First-principles data

surface reaction between N(CH3)2* and H2O* giving HN(CH3)2* and OH* on tungsten (110) / rev-vdW-DF2 (remark: this method missed its lab check) / activation barrier from the separately adsorbed reactants 0.42 eV
Al2O3(0001) (α phase, clean surface), intact adsorbed ZrCl4, adsorbed at an areal density of 0.73/nm² / r2SCAN on r2SCAN+rVV10 geometries / shift of the vacuum level by the adsorbate (relative to the adsorbate-free surface) 0.50 eV
bare Cu(111) surface, reaction Hf(MeCp)2Me(OMe) → Hf(MeCp)2(OMe)* + Me* (Hf(MeCp)2Me(OMe) = methoxo(methyl)bis(methylcyclopentadienyl)hafnium) at a full inhibitor layer of 3-hexyne (bound by hexyne → C6H9* + ½ H2; 2.7 per nm²), lateral cell area 1.48 nm², under 10 Pa of gas / transition-state theory on r2SCAN+rVV10 (remark: not checked against measurements; an unconfirmed saddle; the inhibitors move aside, over an unknown barrier; with estimated vibrations) / Arrhenius activation energy of the reaction from the adsorbed state (250 °C) 2.80 eV / log10 of the prefactor of the reaction from the adsorbed state in s⁻¹ (250 °C) 11.6 / log10 of the rate constant of the reaction from the adsorbed state in s⁻¹ (250 °C) -15.4 / log10 of the reaction probability per collision (250 °C) -28.3
L12 Al3Sc Σ5 (210)[001] STGB containing Ag substituted for Sc, solute coverage 0.89 atoms/nm² / PBEsol (remark: not checked against measurements) / segregation energy from the same sort of site in bulk Al3Sc (negative if bound) (most stable site) -0.97 eV
zinc-blende InAs (F-43m), B on In's site, neutral, 1e20 defects/cm³ / PBEsol (partly with r2SCAN force constants) + T-matrix and Boltzmann transport (remark: the same calculation in r2SCAN missed its lab check; the host's gap nearly or wholly closes in this functional) / mean phonon-defect scattering rate from the mass change alone (0.5 THz) 0.058 ns⁻¹ / mean phonon-defect scattering rate from the mass change alone (1 THz) 1.3 ns⁻¹ / mean phonon-defect scattering rate from the mass change alone (1.5 THz) 15 ns⁻¹ / mean phonon-defect scattering rate from the mass change alone (2 THz) 40 ns⁻¹
carbon in-diffusion at Pd(111), 1.7 carbon atoms nm⁻², surface to subsurface (depth ≤ 2.15 Å), most stable site in each region / rev-vdW-DF2 + harmonic transition-state theory / log10 of the rate constant in s⁻¹ (200 °C) 9.8 / log10 of the rate constant in s⁻¹ (300 °C) 10.4 / log10 of the rate constant in s⁻¹ (400 °C) 10.7
wurtzite-structure Al0.75Sc0.25N with 18.8% cation-site occupancy by titanium and 6.25% charge-compensating metal-site vacancies, cell and ions relaxed to zero stress, one Al24Sc12Ti9N48 SQS cell, single ferroelectric domain / HSE06 (remark: the same calculation in r2SCAN+rVV10 missed its lab check) / piezoelectric constant d33 70.9 pm/V / piezoelectric constant d31 -22.2 pm/V / piezoelectric constant d15 -0.8 pm/V / piezoelectric constant d33,f of a clamped film (along c) 27.11 pm/V
gas-phase dissociation Hf(MeCp)2Me(OMe) → Hf(MeCp)2Me + OCH3 / PBE0-D3(BJ)//ωB97X-D3(BJ) (remark: not checked against measurements) / bond dissociation energy at 0 K 4.40 eV